DFT results

r2SCAN+U predicts that Na2MnO4 (Cmcm) has a density of 2.91 g/cm³ and an energy above competing phases of 63 meV/atom.

r2SCAN+rVV10 gives Ga2RuOS2 (Pbcm, orthorhombic) a formation energy of -1.0 eV per atom.

r2SCAN meta-GGA predicts that Ta3CoB4 (Pmmm, orthorhombic) (ISPIN = 1) has a formation energy of -0.7 eV per atom.

r2SCAN+rVV10 gives PdGaF7 (Imma, orthorhombic) a density of 4.39 g/cm³, an energy above competing phases of 63 meV/atom and a cohesive energy of 3.54 eV/atom.

diffusion Monte Carlo on cohesion (with LDA's fixed nodes, against r2SCAN) predicts that CrVO4-type AlPO4 has a correction by diffusion Monte Carlo to the cohesive energy of -0.02 eV per atom.

r2SCAN meta-GGA gives orthorhombic CoTe2 (Pnnm) a formation energy of -0.2 eV per atom. Experimentally, CoTe2 (Pnnm) has a formation enthalpy of -19.5 kcal/mol (measured at 603-723 K, corrected to 298 K with estimated heat capacity change, emf cell).

HSE06 hybrid DFT predicts that YZnAsO (P4/nmm, tetragonal) has a formation energy of -2.0 eV per atom.

r2SCAN meta-GGA gives La7V8O24 (P1) (remark: the magnetic order is undecided) a largest atomic moment of 1.26 μB, a magnetisation of 0.07 T and a lead of parallel spins over the best other order of -26 meV per magnetic atom.

r2SCAN meta-GGA predicts that Sr2AlS3 (C2) has a computed least direct gap of 2.36 eV.

r2SCAN meta-GGA predicts that CoAgGe (P21/c, monoclinic) has a density of 8.93 g/cm³, an energy above competing phases of 78 meV/atom, a cohesive energy of 3.82 eV/atom and a states at Fermi level of 0.21 per eV per atom.

r2SCAN meta-GGA predicts that Gd2Ge2O7 (P1, triclinic) has a bulk modulus of 121 GPa.

r2SCAN meta-GGA predicts that Sr2MgAlN3 (P63mc, hexagonal) has a magnetic moment of 0.0 μB per atom.